Simulation summary

| formula | symmetry | case | method | work function Φ [eV] | measured |
|---|---|---|---|---|---|
| B20 CoSi | P213 | (111) surface, ending in Co over 3 Si | DFT (r2SCAN) | 4.7 | CoSi (P213): work function 4.87 eV (polycrystal) |
| iron niobium sulfide (FeNb<sub>4</sub>S<sub>8</sub>) | P6<sub>3</sub>/mmc, no. 194 | (0001) slab, terminated by Fe over 4 S | DFT (r2SCAN) | 3.6 | - |
| Tm-Ni-Cd compound TmNi4Cd | F-43m | (100) slab, 2 Ni termination above Tm | DFT (r2SCAN) | 4.4 | - |
| TiMo5Si2 | P-4m2 | (100) surface, ending in Mo over Mo2Si | DFT (r2SCAN) | 4.0 | - |
| intermetallic CaMg<sub>4</sub>Sn<sub>2</sub> (100) surface | P4<sub>2</sub>/mnm, no. 136 | terminated by Mg over Mg and Sn | DFT (r2SCAN) | 3.6 | - |
| platinum sesquisulfide (0001) surface | R-3m, no. 166 | terminated by S over Pt, S and S | r2SCAN+rVV10 | 5.6 | - |
| β-yttrium trialuminide (10-11) surface | R-3m, no. 166 | terminated by a half-occupied layer of YAl over Y | DFT (r2SCAN) | 3.4 | - |
| rubidium hexabromoantimonate(IV) | Fm-3m, no. 225 | (111) slab, terminated by RbBr<sub>3</sub> over Sb | r2SCAN+rVV10 | 5.4 | - |